ordered SrSe<sub>0.75</sub>Te<sub>0.25</sub> (Pmmm) / v2-sregTM (remark: doubtful) / CBM effective mass 0.39 m_e
Ni<sub>3</sub>CoFe<sub>2</sub>(11-20) (P-3m1), 6.2 Å thick film / PBEsol / average distance from each atom to its closest neighbor 2.379 Å / slab thickness d between the centres of the outermost atoms 4.915 Å / smallest interatomic separation 2.298 Å